First-principles data

compound; space group; theory; electron effective mass m* [m0]
ScZn3GaO6; R3m; HSE; 0.34